Si(111), with one F on each top Si atom, etch step (*Si)3SiF + MeOH(g) → (*Si)3Si(OCH3) + HF(g) (MeOH replacing F), 1.15 nm² cell | r2SCAN+rVV10 (remark: not checked against measurements) | adsorption energy before reaction (negative if bound): -0.40 eV | reaction energy (from the separated reactants to the separated products): 0.10 eV | reaction energy (from the separated reactants to the adsorbed products, before desorption): -0.19 eV | desorption energy of the gaseous product: 0.29 eV
fluorinated monoclinic HfO2(-111), with 18.3 F per nm², ligand transfer F* + AlCl3 → Cl* + AlFCl2, which hands Cl to a top Hf atom (originally bonded to 5 F and 3 O), 1.31 nm² cell | ωB97M-V//r2SCAN+rVV10 (remark: not checked against measurements; the starting site has a lower form; the surface is metastable, as it has a lower form) | adsorption energy before reaction (negative if bound): -1.46 eV
amorphous InGaZnO4 with a surface OH concentration of 6.9 per nm², reaction O-WF5* + H2O → O-WF4(OH)* + HF (co-reactant's ligand exchange; following O-H* + WF6 → O-WF5* + HF; the grafted W is bonded to one O and one OH of the surface), 1.16 nm² cell | ωB97M-V//r2SCAN+rVV10 (remark: not checked against measurements; one patch of a glass that a learned potential made) | adsorption energy before reaction (negative if bound): -0.93 eV | reaction energy (from the separated reactants to the separated products): -0.03 eV | reaction energy (from the separated reactants to the adsorbed products, before desorption): -0.47 eV | desorption energy of the gaseous product: 0.45 eV
amorphous SiO2 with a free OH density of 1.4 nm⁻², etch step (*O)3SiF + HF(g) → (*O)2SiF2 + *OH (HF breaking the Si-O back bond), at the Si that starts bonded to F at 1.58, O at 1.63, O at 1.63 and O at 1.65 Å, whose 1.65 Å bond breaks, 1.45 nm² cell | r2SCAN+rVV10 (remark: not checked against measurements; one patch of a glass that a learned potential made; one site of one small amorphous model; the surface is metastable, as it has a lower form) | adsorption energy before reaction (negative if bound): -0.63 eV
otherwise H-covered 4H-SiC(0001) with bilayer steps, reaction SiH2Cl2(g) → SiHCl2* + H* (dissociative adsorption) at two neighbouring atoms of a step's edge (bare C and bare C), 2.62 nm² cell | RPBE//r2SCAN+rVV10 (remark: not checked against measurements) | adsorption energy before reaction (negative if bound): 0.18 eV | reaction energy (from the separated reactants to the product): -2.66 eV
clean AlN(000-1) 2x2, Al adatom model, reaction NH3(g) → NH2* + H* (dissociative adsorption; NH2 goes to the Al adatom and H to the N rest atom) at an adatom and the nearest rest atom (bare Al and bare N), 1.00 nm² cell | r2SCAN+rVV10 (remark: not checked against measurements) | adsorption energy before reaction (negative if bound): -1.90 eV | reaction energy (from the separated reactants to the product): -3.17 eV
clean (10-10) face of GaN, reaction NH3(g) → NH2* + H* (dissociative adsorption; NH2 goes to the Al atom and H to the N atom) at two bonded surface atoms (bare Al and bare N), 1.32 nm² cell | ωB97M-V//r2SCAN+rVV10 (remark: not checked against measurements) | adsorption energy before reaction (negative if bound): -1.94 eV
Si(001)-2×1 with H background coverage around the reaction site and one Ge atom just beneath that site, reaction SiHCl3(g) → SiHCl2* + Cl* (dissociative adsorption) at the two atoms of one dimer (bare Si and bare Si), 2.36 nm² cell | ωB97M-V//r2SCAN+rVV10 (remark: not checked against measurements) | adsorption energy before reaction (negative if bound): -0.45 eV | reaction energy (from the separated reactants to the product): -2.56 eV